MgTiN2 in R-3m, at 3 GPa by hybrid DFT (HSE06) → change in cell volume -1.292 %
Hg4S3Se in Pmm2 by DFT (r2SCAN) → enthalpy of formation -0.23 eV per atom
Ga2AlSb3 in F222 by DFT (r2SCAN) → volume per atom 23.5 Å³/atom
In$_7$P$_2$As$_3$Sb$_2$ in R3m, #160, -1.5% uniaxial strain along [1-100] by hybrid DFT (HSE06) → calculated band-gap energy 0.00 eV
InAlSe2 in Cc by mBEEF → enthalpy of formation -0.69 eV per atom
Al$_4$P$_3$As in Amm2, #38, -3% biaxial strain in the (010) plane by TASK → calculated min. direct gap 1.787 eV
MoFeCoPb in F$\bar{4}$3m, #216 by r2SCAN+rVV10 → enthalpy of formation 0.55 eV per atom
CaAl$_2$B$_2$O$_7$ in R32, #155, at 8 GPa by r2SCAN+D4 (remark: without LO-TO splitting) → top zone-centre optical mode 1345 cm-1
TaNb5AsSb5 in Imm2 by MACE-MPA-0 (machine-learned potential) (remark: without LO-TO splitting) → top zone-centre optical mode 218 cm-1
Fe2NiGa in F-43m by DFT (PBEsol) → bulk modulus B 200 GPa
SrCdBiF in P4/nmm, #129, -2% uniaxial strain along [110] by DFT (PBEsol) (remark: without LO-TO splitting) → top zone-centre optical mode 227 cm-1
Cu$_4$TeSe$_5$ in I4/m, #87 by DFT (r2SCAN) → bulk modulus B 85 GPa
SrPb2Bi in P4/mmm by hybrid DFT (HSE06) → enthalpy of formation -0.43 eV per atom
SnGe$_4$ in R3m, #160 by AM05 (remark: doubtful: it includes the strain energy of another functional's geometry) → enthalpy of formation 0.04 eV per atom
Ga4Al3NP6 in R3m by DFT (r2SCAN) → a-axis lattice constant 3.763 Å, c 64.79 Å, density 3.510 g/cm³, average nearest-neighbor distance 2.268 Å
Ta$_3$VN$_2$ in P3m1, #156 by optPBE-vdW → volume per atom 13.0 Å³/atom
PtTe2 in P-3m1, +1% uniaxial strain along [11-20] by DFT-LDA → lowest Γ-point phonon frequency excluding acoustic modes (imaginary reported as negative) 100.2 cm-1
KRb3Pt2H4 in P-4m2, #115, ε = -2.4% along [100], all other strain components zero by PET-MAD-S 1.6 (machine-learned potential) → ΔE vs. the undeformed cell 1.728 meV atom⁻¹, σ (uniaxial, tension positive) -0.919 GPa
ZrRhBi in F$\bar{4}$3m, #216 by LDA (VWN) → calculated band-gap energy 1.01 eV
SrYF$_5$ in P$\bar{1}$, #2 by GW (G0W0 from HSE06) → calculated min. direct gap 9.856 eV
CeCoGe$_3$ in I4mm, #107, +1% uniaxial strain along [100] by hybrid DFT (HSE06) → calculated band-gap energy 0.00 eV [measured: unstrained CeCoGe3 (BaNiSn3 type, I4mm): band gap 0 eV (a metal, no gap)]
In2O3 in P63/mmc by r2SCAN0 → calculated band-gap energy 3.20 eV [measured: In2O3 (Ia-3): band gap 2.89 eV]
Mg$_4$Cd$_2$TeSe$_5$ in P1, #1 by PBEsol+D3 (remark: doubtful: it includes the strain energy of another functional's geometry) → E$_{mix}$ (ref. Mg$_2$CdTe$_3$ and Mg$_2$CdSe$_3$, both Cc) 9.367 meV atom⁻¹
CdZn$_3$Te$_4$ in P$\bar{4}$3m, #215, on the lattice of PbZn3Te4 by hybrid DFT (HSE06) (remark: without LO-TO splitting) → top zone-centre optical mode 153 cm-1